Calculated properties

compound  symmetry  theory  remark  Pugh's ratio B/G  speed of longitudinal sound waves [km s⁻¹]  S-wave velocity VS [km s⁻¹]  average elastic wave velocity vm [km s⁻¹]  Debye temperature [K]  κ_min [W/m-K]
BaLaAl2Ge  Cmcm  r2SCAN meta-GGA  metallic, and in good metals electrons carry most of the heat  1.39  3.97  2.41  2.66  260  0.53
tetragonal Ag1 La4 Mg3  P4/mmm  r2SCAN meta-GGA  metallic, and in good metals electrons carry most of the heat  1.95  3.57  1.97  2.20  210  0.43